low-density a-InGaZnO4 (ρ = 4.75 g/cm³), O atom (bonded to 1 In and 2 Zn; 2.97 Å from the defect) at an O vacancy holding one H (charge +1; as H on metal; the missing O was bonded to 1 Ga and 3 Zn; nearest metals Ga at 1.7 Å, Zn at 2.0 Å, Zn at 2.3 Å, Zn at 2.6 Å and Ga at 3.8 Å); LAK on r2SCAN geometries (remark: such values missed their lab check; a learned potential made the glass); C_Q (e²qQ/h) of ¹⁷O 4.97 MHz
α-quartz SiO2(0001) with 9.7 geminal OH groups per nm², etch step (*O)2SiF2 + HF(g) → (*O)SiF3 + *OH (HF breaking the Si-O back bond, with a neighbouring group of the surface as the proton's relay), 1.44 nm² cell; ωB97M-V//r2SCAN+rVV10 (remark: r2SCAN+rVV10 missed its lab check on barriers; a higher saddle may lie on the way; the saddle covers only a later part of the step); activation barrier relative to the adsorbed state 1.06 eV; ETS relative to the separated reactants 0.59 eV